Calculated properties

formula  symmetry  case  functional  remark  result
monoclinic ZrO2  P21/c  chlorine–oxygen defect pair (Cl_O–O_i), in its lowest form at each charge  DD-r2SCAN  not checked against measurements  lowest principal value of the elastic dipole tensor for q = +1, EF = E_VBM (positive = expansive) 1.3 eV; middle eigenvalue of the elastic dipole tensor, charge state +1, EF at the valence band maximum (positive for lattice expansion) 7.8 eV; maximum eigenvalue of the elastic dipole tensor Pij for q = +1 and EF = E_VBM (positive = expansive) 22.5 eV
alpha-quartz SiO2  -  selenium-for-oxygen substitution (Se_O), in its lowest form at each charge  hybrid DFT (HSE06)  not checked against measurements  P_min (q = 0), lowest principal value of the elastic dipole tensor Pij (P > 0 for expansion) 1.7 eV; middle principal value of the elastic dipole tensor Pij at q = 0 (positive = expands the crystal) 4.4 eV; largest principal value of the elastic dipole tensor in charge state 0 (positive for lattice expansion) 12.0 eV
Al  Fm-3m  Pd on Al's site next to a vacancy of Al, in the lowest form on its migration path  RPBE  a rival form or path lies close; the same calculation in PBEsol missed its lab check  minimum principal component of the elastic dipole tensor (positive = expansive) -5.8 eV; second-largest principal component of the elastic dipole tensor (positive if the defect expands the lattice) -4.2 eV; P1 (elastic dipole principal values ordered P1 ≥ P2 ≥ P3, positive for dilatation of the crystal) -4.0 eV
InGaZnO4  P2/m  oxygen vacancy (V_O), with its cations ordered, in its lowest form at each charge  DD-r2SCAN  not checked against measurements  lowest principal value of the elastic dipole tensor for q = +2, EF = E_VBM (positive = expansive) 0.7 eV; middle eigenvalue of the elastic dipole tensor, charge state +2, EF at the valence band maximum (positive for lattice expansion) 6.6 eV; maximum eigenvalue of the elastic dipole tensor Pij for q = +2 and EF = E_VBM (positive = expansive) 13.8 eV
GaN  -  nickel-for-gallium substitution (Ni_Ga), in its lowest form at each charge  DD-r2SCAN  not checked against measurements  P_min (q = 0), lowest principal value of the elastic dipole tensor Pij (P > 0 for expansion) -0.9 eV; middle principal value of the elastic dipole tensor Pij at q = 0 (positive = expands the crystal) -0.9 eV; largest principal value of the elastic dipole tensor in charge state 0 (positive for lattice expansion) -0.7 eV
β-Ga2O3  C2/m  F on O's site next to a vacancy of Ga, in its lowest form at each charge  DFT (r2SCAN)  the supercell may bias an open shell's anisotropy; not checked against measurements  P_min (q = 0), lowest principal value of the elastic dipole tensor Pij (P > 0 for expansion) -9.5 eV; middle principal value of the elastic dipole tensor Pij at q = 0 (positive = expands the crystal) -1.0 eV; largest principal value of the elastic dipole tensor in charge state 0 (positive for lattice expansion) 2.7 eV
MgO  -  nitrogen–vacancy defect pair (N_O–V_O), in the lowest form on its migration path  DFT (r2SCAN)  a rival form or path lies close; not checked against measurements  lowest principal value of the elastic dipole tensor for q = +1, EF = E_VBM (positive = expansive) 5.4 eV; middle eigenvalue of the elastic dipole tensor, charge state +1, EF at the valence band maximum (positive for lattice expansion) 8.6 eV; maximum eigenvalue of the elastic dipole tensor Pij for q = +1 and EF = E_VBM (positive = expansive) 9.2 eV
corundum (Al2O3)  -  carbon–vacancy defect pair (C_O–V_O), in its lowest form at each charge  DD-r2SCAN  the supercell may bias an open shell's anisotropy; not checked against measurements  lowest principal value of the elastic dipole tensor for q = +1, EF = E_VBM (positive = expansive) 8.2 eV; middle eigenvalue of the elastic dipole tensor, charge state +1, EF at the valence band maximum (positive for lattice expansion) 13.9 eV; maximum eigenvalue of the elastic dipole tensor Pij for q = +1 and EF = E_VBM (positive = expansive) 17.5 eV
4H-SiC  -  boron–oxygen defect pair (B_Si–O_C), in its lowest form at each charge  DFT (r2SCAN)  not checked against measurements  P_min (q = 0), lowest principal value of the elastic dipole tensor Pij (P > 0 for expansion) -14.7 eV; middle principal value of the elastic dipole tensor Pij at q = 0 (positive = expands the crystal) -12.9 eV; largest principal value of the elastic dipole tensor in charge state 0 (positive for lattice expansion) 4.2 eV
polar orthorhombic HfO2  Pca21  interstitial boron (B_i), in the lowest form on its migration path  DFT (r2SCAN)  a rival form or path lies close; not checked against measurements  lowest principal value of the elastic dipole tensor for q = +3, EF = E_VBM (positive = expansive) 1.8 eV; middle eigenvalue of the elastic dipole tensor, charge state +3, EF at the valence band maximum (positive for lattice expansion) 14.3 eV; maximum eigenvalue of the elastic dipole tensor Pij for q = +3 and EF = E_VBM (positive = expansive) 19.4 eV
β-Si3N4  P63/m  nitrogen vacancy (V_N), in its lowest form at each charge  DD-r2SCAN  the supercell may bias an open shell's anisotropy; not checked against measurements  P_min (q = 0), lowest principal value of the elastic dipole tensor Pij (P > 0 for expansion) -11.2 eV; middle principal value of the elastic dipole tensor Pij at q = 0 (positive = expands the crystal) -3.3 eV; largest principal value of the elastic dipole tensor in charge state 0 (positive for lattice expansion) 5.1 eV
Ru  -  indium–vacancy defect pair (In_Ru–V_Ru), in the lowest form on its migration path  RPBE  a rival form or path lies close; the same calculation in PBEsol missed its lab check  minimum principal component of the elastic dipole tensor (positive = expansive) 2.4 eV; second-largest principal component of the elastic dipole tensor (positive if the defect expands the lattice) 2.4 eV; P1 (elastic dipole principal values ordered P1 ≥ P2 ≥ P3, positive for dilatation of the crystal) 8.0 eV
MnP-type NiSi  Pnma  platinum-for-nickel substitution (Pt_Ni)  DFT (r2SCAN)  not checked against measurements  minimum principal component of the elastic dipole tensor (positive = expansive) 7.4 eV; second-largest principal component of the elastic dipole tensor (positive if the defect expands the lattice) 8.0 eV; P1 (elastic dipole principal values ordered P1 ≥ P2 ≥ P3, positive for dilatation of the crystal) 8.7 eV
cubic Y2O3  -  fluorine-for-oxygen substitution (F_O), in its lowest form at each charge  DD-r2SCAN  not checked against measurements  lowest principal value of the elastic dipole tensor for q = +1, EF = E_VBM (positive = expansive) 0.0 eV; middle eigenvalue of the elastic dipole tensor, charge state +1, EF at the valence band maximum (positive for lattice expansion) 1.1 eV; maximum eigenvalue of the elastic dipole tensor Pij for q = +1 and EF = E_VBM (positive = expansive) 1.3 eV
Si  -  aluminum–gallium defect pair (Al_Si–Ga_Si), in its lowest form at each charge  DD-r2SCAN  -  lowest principal value of the elastic dipole tensor for q = -1, EF = E_VBM (positive = expansive) 0.5 eV; middle eigenvalue of the elastic dipole tensor, charge state -1, EF at the valence band maximum (positive for lattice expansion) 7.7 eV; maximum eigenvalue of the elastic dipole tensor Pij for q = -1 and EF = E_VBM (positive = expansive) 7.7 eV
ZnO  -  interstitial silver (Ag_i), in the lowest form on its migration path  DFT-PBEsol  a rival form or path lies close; not checked against measurements  lowest principal value of the elastic dipole tensor for q = +1, EF = E_VBM (positive = expansive) 16.6 eV; middle eigenvalue of the elastic dipole tensor, charge state +1, EF at the valence band maximum (positive for lattice expansion) 16.9 eV; maximum eigenvalue of the elastic dipole tensor Pij for q = +1 and EF = E_VBM (positive = expansive) 18.3 eV
rutile GeO2  P42/mnm  arsenic–vacancy defect pair (As_Ge–V_Ge), in its lowest form at each charge  DFT (r2SCAN)  not checked against measurements  lowest principal value of the elastic dipole tensor for q = -3, EF = E_VBM (positive = expansive) 3.8 eV; middle eigenvalue of the elastic dipole tensor, charge state -3, EF at the valence band maximum (positive for lattice expansion) 8.1 eV; maximum eigenvalue of the elastic dipole tensor Pij for q = -3 and EF = E_VBM (positive = expansive) 13.1 eV
c-In2O3  -  interstitial magnesium (Mg_i), in the lowest form on its migration path  DFT-PBEsol  not checked against measurements  lowest principal value of the elastic dipole tensor for q = +2, EF = E_VBM (positive = expansive) 6.7 eV; middle eigenvalue of the elastic dipole tensor, charge state +2, EF at the valence band maximum (positive for lattice expansion) 6.7 eV; maximum eigenvalue of the elastic dipole tensor Pij for q = +2 and EF = E_VBM (positive = expansive) 10.6 eV
AlN  -  germanium–hydrogen defect pair (Ge_Al–H_i), in its lowest form at each charge  DD-r2SCAN  not checked against measurements  P_min (q = 0), lowest principal value of the elastic dipole tensor Pij (P > 0 for expansion) 2.5 eV; middle principal value of the elastic dipole tensor Pij at q = 0 (positive = expands the crystal) 2.9 eV; largest principal value of the elastic dipole tensor in charge state 0 (positive for lattice expansion) 8.8 eV
HfZrO4  Pc  Sb on Hf's site, an ordered alloy, in its lowest form at each charge  hybrid DFT (HSE06)  not checked against measurements  lowest principal value of the elastic dipole tensor for q = +1, EF = E_VBM (positive = expansive) -4.4 eV; middle eigenvalue of the elastic dipole tensor, charge state +1, EF at the valence band maximum (positive for lattice expansion) 1.1 eV; maximum eigenvalue of the elastic dipole tensor Pij for q = +1 and EF = E_VBM (positive = expansive) 8.8 eV
zircon-type HfSiO4  -  hydrogen–hydrogen defect pair (H_i–H_i), in its lowest form at each charge  hybrid DFT (HSE06)  the pair may not be bound; not checked against measurements  lowest principal value of the elastic dipole tensor for q = +2, EF = E_VBM (positive = expansive) -0.5 eV; middle eigenvalue of the elastic dipole tensor, charge state +2, EF at the valence band maximum (positive for lattice expansion) 6.8 eV; maximum eigenvalue of the elastic dipole tensor Pij for q = +2 and EF = E_VBM (positive = expansive) 12.7 eV